Simulation summary

rutile stannic oxide, (101) surface plane, slab thickness = 10.7 Å by HSE06 hybrid DFT => computed band gap 2.27 eV; vs experiment: bulk SnO2 (P42/mnm): band gap = 3.5 eV (approximate)
rhombohedral InZn2Ba4 (space group R-3m), (10-11) surface plane, slab thickness = 4.9 Å by r2SCAN meta-GGA => computed band gap 0.00 eV
Pd2Cr2C, (10-11) surface slab, approximately 7 Å thick, indexed in the ordered unit cell, with Fe on the outermost Cr sites by HSE06 hybrid DFT => computed band gap 0.00 eV
La2NBi, (100) surface slab, thickness ≈ 7 Å, Y substituted for the outermost La by DFT (PBEsol) => computed band gap 0.00 eV
tetragonal Al5Rh4Ir (space group P4/mmm) by HSE06 hybrid DFT => computed band gap 0.00 eV
monoclinic BiAs3Se6 (space group P21/m), (010) surface plane, slab thickness = 7.7 Å by HSE06 hybrid DFT => computed band gap 1.16 eV
tetragonal NbSiSb (space group P4/nmm) by TASK => computed band gap 0.00 eV
tetragonal VTiO4 (space group I-4m2) by r2SCAN meta-GGA => computed band gap 0.00 eV